DFT results

Calculations on the etch step (*Ge)3GeH + HF(g) + H2O(g) → (*Ge)3GeF + H2(g) + H2O(g) (HF replacing H, with H2O as the proton's relay) on Ge(111), with one H on each top Ge atom (1.25 nm² cell) with HSE06-D3(BJ)//r2SCAN+rVV10 with a CCSD(T) cluster correction (remark: r2SCAN+rVV10 missed its lab check on barriers) yield an intrinsic activation barrier (referenced to the adsorbed reactants) of 1.91 eV, a transition-state energy relative to the separated reactants of 1.36 eV and a reverse barrier from the adsorbed products of 1.93 eV.

With r2SCAN+rVV10, we obtain for the reaction SiCl2(g) + H* → SiHCl2* (insertion in a surface bond) at a surface Si atom on H-terminated Si(001)-(2×1) under +3.0% biaxial strain (2.51 nm² surface cell) (remark: not checked against measurements) a transition-state energy relative to the adsorbed state of 0.61 eV, a transition-state energy relative to the separated reactants of -0.09 eV, a reverse barrier of 1.96 eV and an overall reaction barrier, maximum energy rise from any state to a subsequent state of 0.61 eV.

With rev-vdW-DF2//r2SCAN+rVV10, we obtain for the reaction CH3* + H* → CH4(g) (recombinative desorption) at two top atoms that surface each other across a trough (Ga-CH3 and N-H) on otherwise clean GaN(10-10) (1.32 nm² cell) (remark: r2SCAN+rVV10 missed its lab check on barriers) a barrier height of 1.45 eV and a reverse barrier from the adsorbed products of 0.67 eV.

Calculations on the reaction SiHCl3(g) → SiHCl2* + Cl* (dissociative adsorption) at the two atoms of one dimer (bare Ge and bare Ge) on otherwise H-terminated Si0.5Ge0.5(001)-(2×1), coherently strained to Si (−2.0% strain) (2.36 nm² surface cell) with RPBE//r2SCAN+rVV10 (remark: r2SCAN+rVV10 missed its lab check on barriers; one random arrangement of the alloy) yield a transition-state energy relative to the adsorbed state of 0.48 eV, a transition-state energy relative to the separated reactants of 0.75 eV, a reverse barrier of 1.40 eV and an overall reaction barrier, maximum energy rise from any state to a subsequent state of 0.75 eV.

With rev-vdW-DF2//r2SCAN+rVV10, we obtain for the reaction Mg(C5H5)2(g) + NH2* → NH(MgC5H5)* + C5H6(g) (exchange with a surface group; the two bonds swap partners) at a surface Ga atom on Al0.25Ga0.75N(0001) surface with spectator H adatoms away from the reaction site (3/4 ML H, with an H-terminated Ga neighbour, 1.04 nm² supercell) (remark: not checked against measurements; a higher saddle may lie on the way; one random arrangement of the alloy; the saddle covers only a later part of the step; the surface rearranged as it relaxed) an E_a (relative to the path's starting point) of 1.94 eV, a transition-state energy relative to the separated reactants of 0.34 eV and a reverse barrier from the adsorbed products of 0.67 eV.

With r2SCAN+rVV10, we obtain for the reaction O-H* + AsH3 → O-AsH2* + H2 on OH-terminated amorphous HfO2 (6.7 OH nm⁻²) (1.19 nm² supercell) (remark: this method missed its lab check on barriers; a lower path may exist; one patch of a glass that a learned potential made) a ΔE‡ (from the adsorbed state) of 2.37 eV and a transition-state energy relative to the separated reactants of 1.84 eV.

With rev-vdW-DF2//r2SCAN+rVV10, we obtain for the reaction C11H19O2* + H* → Hthd at a full inhibitor layer of 2,2,6,6-tetramethyl-3,5-heptanedione (enol) (bound by Hthd + OH* → C11H19O2* + H2O; 1.8 per nm²) on amorphous Al2O3 with 7.2 OH per nm² (1.11 nm² cell) (remark: r2SCAN+rVV10 missed its lab check on layers' densities and losses; crowded by its periodic images; one patch of a glass that a learned potential made; the slab has a lower form) an activation energy E_a of 1.33 eV.

With optB88-vdW//r2SCAN+rVV10, we obtain for the reaction O-H* + Hf(OiPr)4 → O-Hf(OiPr)3* + iPrOH (Hf(OiPr)4 = tetraisopropoxohafnium) on OH-terminated amorphous SiO2 (4.1 OH nm⁻²) (1.45 nm² supercell) (remark: r2SCAN+rVV10 missed its lab check on barriers; a lower path may exist; one patch of a glass that a learned potential made; the slab has a lower form) a ΔE‡ (from the adsorbed state) of 0.30 eV and a transition-state energy relative to the separated reactants of -1.60 eV.

Calculations on the etch step (*N)2(*NH)Si(NH2) + HI(g) → (*N)2(*NH)SiI + NH3(g) (HI replacing NH2) on NH2/NH-terminated β-Si3N4(0001) (6.0 and 6.0 nm⁻², respectively) (1.50 nm² surface cell) with rev-vdW-DF2//r2SCAN+rVV10 (remark: r2SCAN+rVV10 missed its lab check on barriers; a higher saddle may lie on the way; the saddle covers only a later part of the step; the saddle may be that of another motion) yield an activation barrier from the start of the path of 1.79 eV and a transition-state energy relative to the separated reactants of 0.67 eV.

Calculations on the reaction MoCl5 → MoCl5* (between the inhibitors) at a full inhibitor layer of acetylacetone (enol) (bound by Hacac → C5H7O2* + ½ H2; 2.5 per nm²) on Ru (0001), bare (1.57 nm² supercell) with rev-vdW-DF2//r2SCAN+rVV10 (remark: not checked against measurements; the adsorbed precursor is ionized, so this holds only at about one per cell; the inhibitors move aside, over an unknown barrier; the top may be a constrained point on the way into the layer) yield a ΔE‡ (from the adsorbed state) of 0.69 eV.

Calculations on the reaction O-H* + Ru(dmpd)2 → O-Ru(dmpd)* + Hdmpd (Ru(dmpd)2 = bis(2,4-dimethylpentadienyl)ruthenium) on OH-covered Cu2O(100) (5.6 bridging OH per nm²), a model for native Cu oxide (1.43 nm² supercell) with rev-vdW-DF2//r2SCAN+rVV10 (remark: r2SCAN+rVV10 missed its lab check on barriers; the saddle may be that of another motion) yield a ΔE‡ (from the adsorbed state) of 1.15 eV and a transition-state energy relative to the separated reactants of 0.40 eV.

Calculations on the reaction Mg-O + H2O → Mg-OH + H-O of one molecule with one Mg-O bond in glassy MgAl2O4 (for one 2.27 Å bond chosen for a low-energy transition state, attacked Mg bonded to 5 O, leaving O bonded to 2 Al and 2 Mg at 86°, 89° and 127° to that bond) with r2SCAN+rVV10 (remark: barely checked against measurements; a learned potential made the glass; other bonds change too; probably about 0.2 eV too low, to judge by coupled cluster on molecules; the search is unsure in glasses with a metal; next to no barrier is left with zero-point energy) yield an activation energy relative to the molecule's lowest-energy state next to the bond of 0.02 eV.

With rev-vdW-DF2//r2SCAN+rVV10, we obtain for the reaction PH3(g) → PH2* + H* (dissociative adsorption) at the two atoms of one dimer (bare Si and bare Si) on clean Si(001)-2×1, with one Ga atom in the nearest like top site that isn't bonded to the site (2.36 nm² cell) (remark: r2SCAN+rVV10 missed its lab check on barriers; the adsorbed state is at another site) a transition-state energy relative to the adsorbed state of 0.77 eV.

Calculations on the reaction N-H* + Hf(MeCp)2Me(OMe) → N-Hf(MeCp)2(OMe)* + CH4 (Hf(MeCp)2Me(OMe) = methoxo(methyl)bis(methylcyclopentadienyl)hafnium) on AlN(0001) with 75% of the surface Al atoms bearing NH2 and 25% bearing NH3 (1.00 nm² supercell) with HSE06-D3(BJ)//r2SCAN+rVV10 (remark: r2SCAN+rVV10 missed its lab check on barriers; an approximate top, which may be no true saddle; the polar slab has an unscreened field; the saddle may be that of another motion) yield a ΔE‡ (from the adsorbed state) of 2.29 eV and a transition-state energy relative to the separated reactants of 1.38 eV.

With optB88-vdW//r2SCAN+rVV10, we obtain for the reaction C4H9S* + H2 → BuSH + H* at a full inhibitor layer of butanethiol (bound by BuSH + OH* → C4H9S* + H2O; 3.0 per nm²) on hydroxylated m-ZrO2(-111) slab carrying 4.5 bridging OH per nm² (1.33 nm² supercell) (remark: r2SCAN+rVV10 missed its lab check on layers' densities and losses; a higher saddle may lie on the way; the reference surface relaxed to a lower form; the surface rearranged as it relaxed) a ΔE‡ (from the adsorbed state) of 0.86 eV and a transition-state energy relative to the separated reactants of 0.77 eV.

Calculations on the etch step (*C)3Si(OH) + HF(g) → (*C)3SiF + H2O(g) (HF replacing OH) on 4H-SiC(0001) slab with one OH adsorbed on each top-layer Si atom (0.98 nm² surface cell) with RPBE//r2SCAN+rVV10 (remark: r2SCAN+rVV10 missed its lab check on barriers; on the hexagonally stacked one of this polytype's two terraces) yield an intrinsic activation barrier (referenced to the adsorbed reactants) of 1.98 eV, a transition-state energy relative to the separated reactants of 1.79 eV and a reverse barrier from the adsorbed products of 2.18 eV.